Calculated properties

Calculations on a neutral C interstitial in ZrBi (P4/nmm) (32-atom cell, Zr-rich) with optB88-vdW (remark: doubtful: it includes the strain energy of another functional's geometry) yield a defect formation energy of 1.02 eV.
Calculations on a (11-20)-oriented surface of LiAuC₂ (#187) (9.4 Å film) with DFT-PBEsol yield an electron affinity of 4.84 eV.
Calculations on K₃CdH₅ (#140) with DFT-PBEsol yield a static permittivity of 9.0.
Calculations on the (100) surface of CdHg2STe2 (Cmc21) (13.3 Å film) with DFT (LDA) yield an electron affinity of 4.64 eV.
With hybrid DFT (HSE06), we obtain for a (11-20)-oriented surface of NdAlH₆ (#166) (6.3 Å film) a largest spin moment on one atom of 2.847 μB.
Calculations on neutral S on the Te site in Pt₂S₂SeTe (#10) (24-atom cell) with DFT (LDA) yield a density of states within about 0.4 eV of the Fermi level of 0.187 states/eV per atom.
With MACE-MPA-0 (machine-learned potential), we obtain for a (1 0 0)-oriented surface of Ni₃Al₂ (#43) (4.2 Å film) a surface energy of 1.87 J/m2.
With DFT-PBEsol, we obtain for TaPbS2 (Cmcm) a density of states within about 0.4 eV of the Fermi level of 0.335 states/eV per atom.
Calculations on Sn₂SiGe₂ (#8) with hybrid DFT (HSE06) yield a density of states within about 0.4 eV of the Fermi level of 0.025 states/eV per atom.
Calculations on a 2D sheet of indium(III) bromide (#12) (3 layers) with DFT (r2SCAN) yield an ionization energy of 7.61 eV.
Calculations on a (1 0 1)-oriented surface of Ti₆CBi₂ (#139) (19.4 Å film) with hybrid DFT (HSE06) (remark: doubtful: the average over energy may be far from the value at the Fermi level itself, and can even change the other way) yield a density of states within about 0.2 eV of the Fermi level of 0.565 states/eV per atom.
With SevenNet-l3i5 (machine-learned potential), we obtain for a (1 0 0)-oriented surface of Zr₃CoSi₂ (#62) (10.5 Å film) a surface energy of 1.69 J/m2.
Calculations on a neutral N interstitial in alpha2-trititanium aluminide (24-atom cell, Al-rich) with DFT-PBEsol yield a defect formation energy of -4.03 eV.
Calculations on Li substituting for Cd (site 2 of 4) in MgCd₄S₂Se₃ (#8) (1 in 12) with DFT-PBEsol yield a substitution energy of 0.05 eV.
Calculations on Sn substituting for Ge (6-fold site) in CaGe₂O₅ (#55) (1 in 8) with r2SCAN+D3(BJ) yield a computed widest gap near the Fermi level of 3.729 eV and a computed gap between filled and empty levels of 3.729 eV.
Calculations on Ba₂Al₃GaSe₈ (#6) with PET-MAD-S 1.6 (machine-learned potential) yield a transverse speed of sound in a polycrystal of 2.051 km/s and an elastic Debye temperature of 220.1 K.